Within DFT (LDA), ZrCuSiAs in P4/nmm, no. 129 is found to have an electronic density of states near the Fermi level (within about 0.4 eV) of 0.216 states/eV per atom.
Within DFT-PBE, Sn2GeSi in Pmm2 is found to have an electronic density of states near the Fermi level (within about 0.4 eV) of 0.091 states/eV per atom.
Hf substituting for Ti in rock-salt TiC in Fm-3m (1 in 16) was studied in DFT-PBEsol, where its electronic density of states near the Fermi level (within about 0.4 eV) equals 0.155 states/eV per atom.
Cl substituting for N (site 3 of 4) in Ta2ZrN3 in P-6m2 (16.7% Cl) was studied in revPBE, where its electronic density of states near the Fermi level (within about 0.4 eV) equals 0.566 states/eV per atom.
Fe2Pt3Co3 in P-4m2, no. 115 was studied in DFT-PBE, where its electronic density of states near the Fermi level (within about 0.4 eV) equals 0.932 states/eV per atom, its spin polarization near the Fermi level equals -47.44 % and its maximum site-projected spin moment equals 3.000 μB.
As(Se) in TaWS3Se in P3m1, no. 156 (1-in-4 replacement) was studied in r2SCAN+D3(BJ), where its electronic density of states near the Fermi level (within about 0.4 eV) equals 0.497 states/eV per atom.
Si(Ge) (next to 3 Co and 6 Mo) in MoCoGe in P31m, no. 157 (1-in-9 replacement) was studied in DFT-PBE, where its electronic density of states near the Fermi level (within about 0.4 eV) equals 1.004 states/eV per atom, its spin polarization near the Fermi level equals -15.43 %, its total magnetic moment per cell equals 12 μB and its maximum site-projected spin moment equals 0.843 μB.
Within DFT (r2SCAN), Al(Si) in Zr5C3Si2 in C2/m, no. 12 (1-in-6 replacement) is found to have an electronic density of states near the Fermi level (within about 0.4 eV) of 0.287 states/eV per atom.
B(Si) (site 2 of 3) in W2Si3C5 in R3m, no. 160 (1-in-12 replacement) was studied in BLYP, where its electronic density of states near the Fermi level (within about 0.4 eV) equals 0.268 states/eV per atom.
A neutral Pb vacancy in Ta6InPb in Pm-3 (32-atom cell) was studied in DFT-PBE, where its electronic density of states near the Fermi level (within about 0.4 eV) equals 1.158 states/eV per atom.
Nb6AlSiC4 in P-6m2, no. 187 was studied in DFT (r2SCAN), where its electronic density of states near the Fermi level (within about 0.4 eV) equals 0.368 states/eV per atom.
CaAs3 in C2/m, no. 12 was studied in optB88-vdW, where its electronic density of states near the Fermi level (within about 0.4 eV) equals 0.145 states/eV per atom.